Calculated properties

Calculations on Hf7SiO16 (P1) with r2SCAN yield a static dielectric constant κ of 19.5.
Calculations on the (20$\bar{1}$) surface plane of WSrN$_3$ (C2/m) with r2SCAN yield a surface energy γ of 0.94 J m⁻².
Calculations on K2UO4 (I4/mmm) with HSE06 yield a net magnetization of 0.00 Bohr magnetons per atom.
With DD-r2SCANH with spin-orbit coupling, we obtain for GaO (Pbca) an E$_g$^dir − E$_g$ (DD-r2SCANH) of 0.00 eV.
Calculations on VTaO$_4$ (I4$_1$md) with HSE06 yield a calculated lowest direct bandgap of 2.79 eV and a calculated band-gap energy (incl. SOC) of 2.75 eV.
With r2SCAN, we obtain for Ru$_2$MgO$_6$ (P$\bar{3}$1m) a compression modulus of 127 GPa.
Calculations on CdZn4Te4S (Imm2) with HSE06 yield a calculated bandgap of 2.02 eV.
Calculations on TiMo2AlC2 (P63/mmc) with r2SCAN yield a crystal density of 6.67 g/cc, a decomposition energy (negative if stable) of 5 meV per atom, a cohesive energy of 6.31 eV per atom and a density of states at the Fermi level of 0.48 per eV per atom.